First-principles data

compound; space group; system; functional; E_surf [J/m2]
ordered Mg0.5Zn0.5O(11-20) surface; P3m1; 6.5 Å film; DFT (PBEsol); 1.24
AgCoAl(110) surface; I4mm; 12.2 Å film; DFT (PBEsol); 1.75
TiSi(100) surface; Cmmm; 10.9 Å film; DFT (PBEsol); 1.74
Ti3Cr2N5(100) surface; C2/m; 8.5 Å film; PET-OMat-S (machine-learned potential); 2.24